According to a collision-limit estimate on r²SCAN-D4//PBE0-D3(BJ) with Lindemann falloff, the gas-phase reaction SiCl2(CH3)2 → SiCl2(CH2)(CH3) + H (remark: not checked against measurements) has a log10 of an upper bound on the rate constant in s⁻¹ (300 °C, in 100 Pa of N2) of -19.5. According to transition-state theory on ωB97M-V//PBE0-D3(BJ) with Lindemann falloff, the gas-phase reaction AlH2(Me-amd) → AlH + HMe-amd (HMe-amd: N,N'-dimethylacetamidine, Me-amd: N,N'-dimethylacetamidinate) (remark: this method missed its lab check on main-group rates; the saddle lies below the separated products; a bond opens before this saddle, over an unknown barrier) has a log10 of an upper bound on the rate constant in s⁻¹ (300 °C, in 100 Pa of N2) of -11.5. At the a collision-limit estimate on r²SCAN-D4//PBE0-D3(BJ) with Lindemann falloff level, the gas-phase reaction Al(EtCp)(CH3)2 → Al(CH3)2 + EtCp (remark: not checked against measurements) shows a log10 of an upper bound on the rate constant in s⁻¹ (300 °C, in 100 Pa of N2) of -8.4. At the a collision-limit estimate on ωB97M-V//PBE0-D3(BJ) with Lindemann falloff level, the gas-phase reaction CO → C + O (remark: not checked against measurements) shows a log10 of an upper bound on the rate constant in s⁻¹ (300 °C, in 100 Pa of N2) of -90.9. According to a collision-limit estimate on PBE0-D3(BJ) with Lindemann falloff, the gas-phase reaction Sc(Me-amd)3 → Sc(CH3NC(CH3)NCH2)(Me-amd)2 + H (Me-amd: N,N'-dimethylacetamidinate) (remark: not checked against measurements) has a log10 of an upper bound on the rate constant in s⁻¹ (300 °C, in 100 Pa of N2) of -14.8. At the a collision-limit estimate on r²SCAN-D4//PBE0-D3(BJ) with Lindemann falloff level, the gas-phase reaction W(CH3)6 → W(CH3)5 + CH3 (remark: not checked against measurements) shows a log10 of an upper bound on the rate constant in s⁻¹ (300 °C, in 100 Pa of N2) of 5.9. At the a collision-limit estimate on ωB97M-V//PBE0-D3(BJ) with Lindemann falloff level, the gas-phase reaction Al(N(CH3)2)2(acac) → Al(N(CH3)2)2 + acac (acac: acetylacetonate) (remark: not checked against measurements) shows a log10 of an upper bound on the rate constant in s⁻¹ (300 °C, in 100 Pa of N2) of -30.8. According to a collision-limit estimate on CCSD(T)//PBE0-D3(BJ) with Lindemann falloff, the gas-phase reaction SiH(CH3)3 → Si(CH3)3 + H (remark: not checked against measurements) has a log10 of an upper bound on the rate constant in s⁻¹ (300 °C, in 100 Pa of N2) of -19.1. At the a collision-limit estimate on PBE0-D3(BJ) with Lindemann falloff level, the gas-phase reaction WBr3 → WBr2 + Br (remark: not checked against measurements; a ground state's spin is unsure) shows a log10 of an upper bound on the rate constant in s⁻¹ (300 °C, in 100 Pa of N2) of -19.4. According to transition-state theory on ωB97M(2)//PBE0-D3(BJ) with Lindemann falloff, the gas-phase reaction Al(C2H5)2(EtCp) → Al(C2H5)2(CH3) + cyclo[C(CH2)CHCHCHCH] (remark: the same calculation in ωB97M-V missed its lab check on main-group rates; a bond opens before this saddle, over an unknown barrier) has a log10 of an upper bound on the rate constant in s⁻¹ (300 °C, in 100 Pa of N2) of -5.4. At the a collision-limit estimate on ωB97M-V//PBE0-D3(BJ) with Lindemann falloff level, the gas-phase reaction W(C6H6)2 → W(C6H6) + C6H6 (remark: not checked against measurements; a ground state's spin is unsure; the products need a change of spin) shows a log10 of an upper bound on the rate constant in s⁻¹ (300 °C, in 100 Pa of N2) of -15.5. According to a collision-limit estimate on ωB97M(2)//PBE0-D3(BJ) with Lindemann falloff, the gas-phase reaction SiCl2(CH3)2 → SiCl2CH3 + CH3 (remark: not checked against measurements) has a log10 of an upper bound on the rate constant in s⁻¹ (300 °C, in 100 Pa of N2) of -17.4. According to a collision-limit estimate on PBE0-D3(BJ) with Lindemann falloff, the gas-phase reaction BH2N(CH3)2 → BH2N(CH2)(CH3) + H (remark: not checked against measurements) has a log10 of an upper bound on the rate constant in s⁻¹ (300 °C, in 100 Pa of N2) of -16.9. According to a collision-limit estimate on ωB97M-V//PBE0-D3(BJ) with Lindemann falloff, the gas-phase reaction Ta((CH3)3CN)(N(CH3)2)3 → Ta((CH3)3CN)(N(CH3)2)2 + N(CH3)2 (remark: not checked against measurements) has a log10 of an upper bound on the rate constant in s⁻¹ (300 °C, in 100 Pa of N2) of -13.8. At the a collision-limit estimate on CCSD(T)//PBE0-D3(BJ) with Lindemann falloff level, the gas-phase reaction Ru(EtCp)2 → Ru(cyclo[C(CH2)CHCHCHCH])(EtCp) + CH3 (remark: not checked against measurements) shows a log10 of an upper bound on the rate constant in s⁻¹ (300 °C, in 100 Pa of N2) of -11.2. At the a collision-limit estimate on ωB97M(2)//PBE0-D3(BJ) with Lindemann falloff level, the gas-phase reaction SiCl3N(C(CH3)(NCH3))(CH3) → SiCl3N(C(CH3)(N))(CH3) + CH3 (remark: not checked against measurements) shows a log10 of an upper bound on the rate constant in s⁻¹ (300 °C, in 100 Pa of N2) of -13.7.